Crystal  Symmetry  Theory  Result
TaNiPdPt  I4̄m2  r2SCAN  abs. cross section per particle volume (small sphere in water, 400–700 nm) 7.2 μm²/μm³; abs. cross section per particle volume (small sphere in water, 700–1350 nm) 3.5 μm²/μm³
MgNiCo₃O₈  R3̄m  r2SCAN+U  absolute value of eQV_zz/h at the nickel nucleus 4.85 MHz; position of the highest-frequency peak in the nickel NQR spectrum 2.43 MHz; main component V_zz of the EFG tensor at Co -13.5 ×10²¹ V/m²; Co quadrupolar asymmetry parameter η_Q 0.71; absolute value of eQV_zz/h at the cobalt nucleus 137 MHz; position of the highest-frequency peak in the cobalt NQR spectrum 27.9 MHz
YHf2Zn6  P6/mmm  r2SCAN  DOS at the Fermi level 0.45 per eV per atom
Rb2CePd3F12  R-3m  r2SCAN  mean Rb Bader volume 28.0 Å3; mean Ce Bader volume 15.6 Å3; mean Pd Bader volume 18.4 Å3; mean F Bader volume 15.6 Å3